Simulation summary

When In2Ga4PAs5 in Pm, #6 (+1.6% biaxial strain in the (001) plane) is calculated with LAK, the computed bandgap is 0.60 eV.
We ran MS2 on spinel V3O4 (-1.2% biaxial strain in the (001) plane) and found that its computed bandgap is 0.00 eV.
We ran r²SCAN on CsScMo2O8 in P-3m1 (+1% uniaxial strain along [1-100], other dimensions held) and found that its computed bandgap is 4.12 eV.
When Hf2CN in R-3m, #166 (+1.5% uniaxial strain along [0001], other dimensions held) is calculated with revPBE, the computed bandgap is 0.00 eV.